Calculated properties

HISS run on Zn2ZrN2 [P-3m1], on the lattice of Mg2ZrN2 finished: calculated bandgap energy = 0.00 eV
PET-OMat-S (machine-learned potential) run on Ta2CuRuNi2Ga2 [No. 21], with the lattice vectors of V2CuRuNi2Ga2 (remark: without LO-TO splitting) finished: highest optical phonon frequency at Γ = 298 1/cm